compound	system	functional	remark	energy of the transition state less that on the clean surface, both relative to the gas [eV]
acac loss from adsorbed Ru(acac)2(CO)₂, giving Ru(acac)(CO)₂* and acac*, over Ru(0001) at a precoverage of 5.0 H atoms per nm²	1.59 nm² cell, acac: acetylacetonate	r2SCAN+rVV10//rev-vdW-DF2	the same calculation in rev-vdW-DF2 missed its lab check on clean surfaces' barriers; the search may have missed a lower arrangement of the layer; DFT didn't follow the whole path; the clean surface's value is doubtful	0.19
reaction Rh(acac)(cod)* + O* → Rh(CH3C(O)CHC(CH2)O)(cod)* + OH* on Rh(111) precovered with 5.1 O per nm²	1.57 nm² cell, acac: acetylacetonate, cod: 1,5-cyclooctadiene	optB88-vdW//rev-vdW-DF2	the same calculation in rev-vdW-DF2 missed its lab check on clean surfaces' barriers; the clean surface's cell may differ in width	0.97
surface reaction Mo(C₆H₆)(CO)₃(ads) → Mo(C₆H₆)(CO)₂(ads) + CO(ads) on C₆H₆-covered Mo(110) (1.7 C₆H₆ per nm²)	A = 1.75 nm²	rev-vdW-DF2	this method missed its lab check on clean surfaces' barriers; the barrier may be too high, as the path starts above the reactants' lowest state; the clean surface's value is doubtful	0.15
SiH(CH₃)₃* dissociation into Si(CH₃)₃* + H* on the Ir(111) surface at an acac coverage of 3.1 nm⁻²	1.61 nm² cell, acac: acetylacetonate	RPBE//rev-vdW-DF2	the layer has a lower arrangement that the search missed; the barrier may be too high, as the path starts above the reactants' lowest state; the layer rearranges into a higher form than its reference, and a lower one may exist; the search may have missed a lower arrangement of the layer; the clean surface's value is doubtful; the clean surface's cell may differ in width	3.00
reaction SiH4* + Cl* → SiH3* + HCl* on Si-terminated MnP-type RhSi(011) (axes b < a < c) precovered with 8.8 Cl per nm²	A = 1.58 nm²	optB88-vdW//rev-vdW-DF2	the same calculation in rev-vdW-DF2 missed its lab check on clean surfaces' barriers; DFT didn't follow the whole path; it binds differently on the clean surface	0.73
SiH₂I₂(ads) → SiHI₂(ads) + H(ads) on Si-terminated IrSi(011), axes b < a < c, at an F precoverage of 5.1 nm⁻²	A = 1.57 nm²	RPBE//rev-vdW-DF2	the saddle is mainly another motion than the bond's breaking; the clean surface's value is doubtful	0.34
reaction Ni(CH2CHCH2)(Cp)* → Ni(CH2CHCH2)* + (Cp)* on Ni/Si-terminated NiSi(111) precovered with 7.8 Ni per nm²	A = 1.16 nm²	RPBE//rev-vdW-DF2	the clean surface was searched harder than the layer; only an estimate, as no saddle converged; it binds differently on the clean surface; the clean surface's value is doubtful	-1.34
reaction Cu(hfac)(cod)* → Cu(CF3C(O)CC(CF3)O)(cod)* + H* on Al-terminated θ-CuAl2(001) precovered with 21.9 Cu per nm²	1.83 nm² cell, cod: 1,5-cyclooctadiene, hfac: hexafluoroacetylacetonate	optB88-vdW//rev-vdW-DF2	the same calculation in rev-vdW-DF2 missed its lab check on clean surfaces' barriers; the barrier may be far too high, as the path may not begin at the reactant's lowest pose; counts from the reactant's rearranged layer; the top may be too high, as its layer is in a higher form than the reactant's; the layer is metastable; the clean surface was searched harder than the layer; it binds differently on the clean surface	0.62